[transition-state theory on ωB97M-V//r2SCAN+rVV10] bare (111) facet of bixbyite-structured In2O3, ligand transfer O* + CF4 → O-CF3* + F*, which hands F to a top In atom (originally bonded to 5 O), simulation cell with a 1.78 nm² cross-section parallel to the surface (remark: not checked against measurements; the ligand ends on another atom): log10(rate/s⁻¹) per free site, from the gas at 1 Torr and 150 °C = -26.5, log10(rate/s⁻¹) per free site, from the gas at 1 Torr and 250 °C = -20.9, log10(rate/s⁻¹) per free site, from the gas at 1 Torr and 350 °C = -17.2, log10 k_ads→TS (s⁻¹) at 150 °C, adsorbed state as reactant = -20.2, log10 k_ads→TS (s⁻¹) at 250 °C, adsorbed state as reactant = -14.1, log10 k_ads→TS (s⁻¹) at 350 °C, adsorbed state as reactant = -10.0